| compound | symmetry | case | method | result |
|---|---|---|---|---|
| Sr5CaSe6 | C2/m | holes | HSE06+SOC | Seebeck coefficient (1e+18 cm⁻³ doping, 900 K) 648 μV/K; Seebeck coefficient (1e+19 cm⁻³ doping, 900 K) 450 μV/K; Seebeck coefficient (1e+20 cm⁻³ doping, 900 K) 258 μV/K; Seebeck coefficient (1e+21 cm⁻³ doping, 900 K) 107 μV/K |
| YPtAs | P6₃/mmc | - | DFT-r2SCAN | direction-averaged coefficient of linear thermal expansion (CLTE) at room temperature 10.8 ×10⁻⁶ K⁻¹; mean CLTE, 300 K to 1000 K 11.2 ×10⁻⁶ K⁻¹; coefficient of thermal expansion at room temperature in the full quasiharmonic approximation 11.5 ×10⁻⁶ K⁻¹; electronic part of the thermal expansion 0.2 ×10⁻⁶ K⁻¹; Grüneisen parameter γ at room temperature 1.83; isochoric temperature derivative of pressure at room temperature 3.6 MPa/K |
| Rb₃Mo₂Cl₉ | P6₃/mmc | - | r2SCAN+U+rVV10 | F_vib including zero-point energy at 50 K 26 meV per atom; F_vib including zero-point energy at 100 K 20 meV per atom; F_vib including zero-point energy at 200 K -5 meV per atom; F_vib including zero-point energy at 298 K -41 meV per atom; F_vib including zero-point energy at 600 K -195 meV per atom; F_vib including zero-point energy at 1000 K -458 meV per atom |
| vanadium oxydifluoride | P1 | - | r2SCAN+U and HSE06 | clamped-ion dielectric permittivity ε(∞) 3.35; ionic contribution to the dielectric constant 5.98; RI 1.83; double refraction 0.230; below-bandgap Fresnel reflectance 0.086; electronic part of the polarisability (αel) 5.23 Å³ per formula unit |
| CrZrTaO₆ | P4₂nm | calculated at 300 K | r2SCAN+U | ω at 50% κph accumulation (100 nm grains) 92 cm^-1; ω at 90% κph accumulation (100 nm grains) 265 cm^-1 |
| CuAl₃Se₅ | P1 | calculated at 600 K | DFT-r2SCAN | κL along a in a single 100 nm grain 1.5 W/m·K; lattice thermal conductivity along the b axis within a single 100 nm grain 1.6 W/m·K; intragranular κ_lat along the c axis (grain size 100 nm) 1.4 W/m·K |
| calcium squarate | I4₁/amd | - | DFT-r2SCAN | F_vib including zero-point energy at 50 K 113 meV per atom; F_vib including zero-point energy at 100 K 111 meV per atom; F_vib including zero-point energy at 200 K 100 meV per atom; F_vib including zero-point energy at 298 K 83 meV per atom; F_vib including zero-point energy at 600 K 1 meV per atom; F_vib including zero-point energy at 1000 K -156 meV per atom |
| YAlGeO₅ | Pbam | electron transport | HSE06+SOC | Seebeck coefficient (1e+18 cm⁻³ doping, 900 K) -545 μV/K; Seebeck coefficient (1e+19 cm⁻³ doping, 900 K) -348 μV/K; Seebeck coefficient (1e+20 cm⁻³ doping, 900 K) -166 μV/K |
| ThFe₂SiC | Cmcm | - | DFT-r2SCAN | average volume per atom 14.9 A^3/atom |
| actinium chloride | P6₃/m | - | r2SCAN+rVV10 and r2SCAN | Frohlich constant for electrons 3.50; polaron binding energy E_pol (electron) 104 meV; polaronic electron mass 1.8 m0; average LO phonon energy 28 meV |
| PuF5 | I4/m | at 300 K | r2SCAN+rVV10 | κ_lat 1.8 W/m·K; isotopically pure lattice thermal conductivity 1.8 W/m·K; lattice thermal conductivity at a grain size of 100 nm 1.6 W/m·K; phonon thermal diffusivity Dph 0.74 mm²/s; volumetric specific heat at constant volume 2.41 MJ/(m³ K); anharmonic phonon linewidth as a percentage of phonon frequency (weighted by heat capacity) 7.2 |
| RbNbB₂O₆ | Pmn2₁ | - | DFT-r2SCAN | largest electro-optic tensor element rij 2.23 pm/V; (n³r)_max 13.0 pm/V; maximum electro-optic figure of merit n³r/ε (ε along the field) 1.23 pm/V |
| Ce₃MgAlS₇ | P6₃ | calculated at 600 K | DFT-r2SCAN | ω at 50% κph accumulation 37 cm^-1; ω at 90% κph accumulation 126 cm^-1 |
| mullite-type Bi₂Al₄O₉ | - | calculated at 600 K | DFT-r2SCAN | κ_lat (a axis) 3.8 W/m·K; lattice thermal conductivity along [010] 4.4 W/m·K; c-axis lattice thermal conductivity 4.7 W/m·K |
| CrP₂O₆ | C2/c | - | r2SCAN+U and HSE06 | frequency ω of the strongest infrared-active mode 886 cm^-1; integrated molar absorption coefficient of the strongest IR band 1499 km/mol; sum of infrared (IR) band intensities 6915 km/mol; wavenumber of the highest-lying longitudinal polar phonon 1340 cm^-1 |
| ZnSiAsP | Cc | calculated at 600 K | DFT-r2SCAN | ω at 50% κph accumulation 48 cm^-1; ω at 90% κph accumulation 107 cm^-1 |